{"compound": "Co2CuAl4", "space_group": "I4/mmm", "method": "PBEsol+DMFT", "maximum long-time d-shell magnetic moment in the paramagnetic phase [Bohr magnetons]": 0.275, "maximum instantaneous local moment of a d shell [Bohr magnetons]": 1.370, "quasiparticle mass enhancement factor m*/mb": 1.403}